Computed values

crystal; symmetry; expt.; theory; result
NaGa2VO6; C2/c; -; HSE06; "calculated smallest direct band-gap energy E_g,dir 4.40 eV; calculated band-gap energy (incl. SOC) 4.37 eV"
YTiIrO6; C2/c, No. 15; -; HSE06; calculated smallest direct band-gap energy E_g,dir 1.71 eV
CsV3O6(SeO3)2; P63, No. 173; -; HSE06; "calculated smallest direct band-gap energy E_g,dir 4.08 eV; calculated band-gap energy (incl. SOC) 4.01 eV"
KV2SbO8; Pnma, No. 62; -; HSE06; "calculated smallest direct band-gap energy E_g,dir 4.65 eV; calculated band-gap energy (incl. SOC) 4.58 eV; calculated lowest direct energy gap with spin–orbit effects 4.65 eV"
vanadium trioxide (V2O3); P-1, No. 2; V2O3 (monoclinic, C2/c): optical gap 0.66 eV (low-temperature insulating phase); r2SCAN+U; calculated smallest direct band-gap energy E_g,dir 1.03 eV
Cs2CeSe2Cl2; I4/mmm, No. 139; -; HSE06; "calculated smallest direct band-gap energy E_g,dir 0.99 eV; calculated band-gap energy (incl. SOC) 0.77 eV; calculated lowest direct energy gap with spin–orbit effects 0.77 eV"
PdHfF6; R-3, No. 148; -; HSE06; calculated smallest direct band-gap energy E_g,dir 4.46 eV
silver(I) nitrate (AgNO3); P21212, No. 18; -; HSE06; "calculated smallest direct band-gap energy E_g,dir 3.86 eV; calculated band-gap energy (incl. SOC) 3.84 eV"